Q: What does optB86b-vdW on r2SCAN geometries give for Co diffusing by the vacancy mechanism in hexagonal zirconium in #194 (Zr-site substitutional–vacancy pair, vacancy also on the Zr site) (remark: not checked against measurements; a lower path may be missing)?
A: The migration barrier in all three dimensions is 0.73 eV and the E_saddle,max (solute hops) − E_min (solute–vacancy pair) is 0.73 eV.

Task: estimate the r²SCAN result for Ru diffusing by the vacancy mechanism in hexagonal niobium(III) nitride in #187 (N-site substitutional–vacancy pair, vacancy also on the N site) (remark: not checked against measurements; a lower path may be missing; activation energies built on it missed their lab check).
Answer: migration barrier within the (001) plane 3.56 eV and E_saddle,max (solute hops) − E_min (solute–vacancy pair) 2.20 eV